First-principles data

Within r2SCAN+rVV10, a film of NaCl-type TbAs(100) on tetragonal Cu2S(101) is found to have a smallest cross-interface atomic separation of 2.33 Å and an interfacial dipole shift of -0.556 eV.

I4/mmm MoSi2(001) on P63/mmc MoTe2(0001) was studied in r2SCAN+rVV10, where its smallest cross-interface atomic separation equals 2.80 Å and its interfacial dipole shift equals 0.396 eV.

a film of cubic CdS(110) on cubic Ge(100), fit 2 was studied in r2SCAN+rVV10, where its smallest cross-interface atomic separation equals 2.29 Å and its interfacial dipole shift equals 0.155 eV.

a film of face-centered cubic Au(100) on cubic MgS(100) was studied in r2SCAN+rVV10, where its smallest cross-interface atomic separation equals 2.73 Å and its interfacial dipole shift equals 0.998 eV.